Calculated properties

trigonal ordered In<sub>0.625</sub>Ga<sub>0.375</sub>Se (P3m1, No. 156) | PET-OMAD-S+D3(BJ) (machine-learned potential) | lowest q = 0 optical phonon frequency ν<sub>opt</sub> (minus sign if imaginary): 13.29 cm-1
orthorhombic Ag<sub>5</sub>CuBi<sub>2</sub> (Pmm2, No. 25) | MACE-MPA-0 (machine-learned potential) | lowest q = 0 optical phonon frequency ν<sub>opt</sub> (minus sign if imaginary): 31.55 cm-1
trigonal YBr (P-3m1, No. 164) | rVV10 | lowest q = 0 optical phonon frequency ν<sub>opt</sub> (minus sign if imaginary): 32.38 cm-1
tetragonal Ba<sub>2</sub>FeNbO<sub>6</sub> (P4/mmm, No. 123) | PET-OMat-S (machine-learned potential) | lowest q = 0 optical phonon frequency ν<sub>opt</sub> (minus sign if imaginary): -107.3 cm-1
hexagonal ordered NaMg<sub>0.5</sub>Cd<sub>0.5</sub> (P6<sub>3</sub>/mmc, No. 194), +3% uniaxial strain parallel to [1-100] | DFT-PBE | lowest q = 0 optical phonon frequency ν<sub>opt</sub> (minus sign if imaginary): -37.81 cm-1
cubic PbSrHf<sub>2</sub>O<sub>6</sub> (Fm-3m, No. 225) | DFT-PBEsol | lowest q = 0 optical phonon frequency ν<sub>opt</sub> (minus sign if imaginary): -155.0 cm-1
2H-WSSe, (0001)-plane biaxial strain: -1% | rev-vdW-DF2 | lowest q = 0 optical phonon frequency ν<sub>opt</sub> (minus sign if imaginary): 25.20 cm-1
tetragonal TaF<sub>5</sub> (I4/m, No. 87) | PBE+D3(BJ) | lowest q = 0 optical phonon frequency ν<sub>opt</sub> (minus sign if imaginary): -87.93 cm-1 | average ε<sub>∞</sub>: 2.270 | static refractive index n(0) averaged over directions: 1.507 | refractive index difference n<sub>e</sub> − n<sub>o</sub>: -0.004